Calculated properties

hydrogenated amorphous silicon, with 10% H (modelled as H12Si108), reaction Si-Si + CH3OH → Si-OCH3 + H-Si of one molecule with one Si-Si bond, at one 2.47 Å bond picked for a low transition state, with the attacked Si bonded to 4 Si, and the leaving Si to 4 Si at angles of 102°, 104° and 135° to the bond, in the product; r2SCAN+rVV10 (remark: a learned potential made the glass); q_Bader(attacked Si): 0.72 e; partial charge (Bader) on the leaving Si: 0.87 e; Bader charge q of the O from the incoming molecule: -1.43 e; Bader charge on the transferred H atom: -0.65 e
amorphous HfSiO4, reaction Si-O + HBr → Si-Br + H-O of one molecule with one Si-O bond, at one 1.6 Å bond picked as typical, with the attacked Si bonded to 4 O, and the leaving O to 2 Si at an angle of 131° to the bond, in the product; r2SCAN+rVV10 (remark: a learned potential made the glass; the molecule splits at another bond first; the attacked bond doesn't fully break); q_Bader(attacked Si): 3.13 e; partial charge (Bader) on the leaving O: -1.49 e; Bader charge q of the Br from the incoming molecule: -0.67 e; Bader charge on the transferred H atom: 0.66 e
TiSi₂O₆ in non-crystalline form, reaction Si-O + NH3 → Si-NH2 + H-O of one molecule with one Si-O bond, at one 1.66 Å bond picked for a low transition state, with the attacked Si bonded to 4 O, and the leaving O to 1 Si and 1 Ti at an angle of 142° to the bond, in the product; r2SCAN+rVV10 (remark: a learned potential made the glass; other bonds change too); q_Bader(attacked Si): 3.22 e; partial charge (Bader) on the leaving O: -1.21 e; Bader charge q of the N from the incoming molecule: -1.59 e; Bader charge on the transferred H atom: 0.67 e
hydrogenated amorphous silicon carbide (SiC:H) with 42% H (modelled as Si40C44H60), reaction Si-H + HBr → Si-Br + H2 of one molecule with one Si-H bond, at one 1.49 Å bond picked as typical, with the attacked Si bonded to 2 H and 2 C, and the leaving H to 1 Si, at the transition state; r2SCAN+rVV10 (remark: the glass is a bond-switching model); q_Bader(attacked Si): 2.61 e; partial charge (Bader) on the leaving H: -0.10 e; Bader charge q of the Br from the incoming molecule: -0.62 e; Bader charge on the transferred H atom: 0.02 e
carbon-doped oxide (SiCOH) with one CH3 per Si (amorphous Si₂₂C₂₂O₃₃H₆₆ model), reaction Si-O + CH3OH → Si-OCH3 + H-O of one molecule with one Si-O bond, at one 1.62 Å bond picked as typical, with the attacked Si bonded to 3 O and 1 C, and the leaving O to 2 Si at an angle of 132° to the bond, before the molecule comes; r2SCAN+rVV10 (remark: the glass is a bond-switching model); q_Bader(attacked Si): 3.15 e; partial charge (Bader) on the leaving O: -1.64 e
amorphous SiO₂ (densified), reaction Si-O + HCl → Si-Cl + H-O of one molecule with one Si-O bond, at one 1.64 Å bond picked for a low transition state, with the attacked Si bonded to 4 O, and the leaving O to 2 Si at an angle of 133° to the bond, in the product; r2SCAN+rVV10 (remark: the glass is a bond-switching model); q_Bader(attacked Si): 3.18 e; partial charge (Bader) on the leaving O: -1.49 e; Bader charge q of the Cl from the incoming molecule: -0.74 e; Bader charge on the transferred H atom: 0.68 e
Si₅₂N₅₆H₁₆ supercell representing Si-rich amorphous SiN:H with 13 at% H, reaction Si-N + HCl → Si-Cl + H-N of one molecule with one Si-N bond, at one 1.73 Å bond picked as typical, with the attacked Si bonded to 1 H, 2 N and 1 Si, and the leaving N to 3 Si at angles of 108° and 127° to the bond, with the molecule beside it, before it reacts; r2SCAN+rVV10 (remark: the glass is a bond-switching model); q_Bader(attacked Si): 1.91 e; partial charge (Bader) on the leaving N: -2.32 e; Bader charge q of the Cl from the incoming molecule: -0.42 e; Bader charge on the transferred H atom: 0.36 e
amorphous Si₄₀O₇₀ cell representing SiOₓ at x = 1.75, reaction Si-O + HCl → Si-Cl + H-O of one molecule with one Si-O bond, at one 1.62 Å bond picked as typical, with the attacked Si bonded to 4 O, and the leaving O to 2 Si at an angle of 127° to the bond, in the product; r2SCAN+rVV10 (remark: the glass is a bond-switching model); q_Bader(attacked Si): 3.19 e; partial charge (Bader) on the leaving O: -1.50 e; Bader charge q of the Cl from the incoming molecule: -0.75 e; Bader charge on the transferred H atom: 0.69 e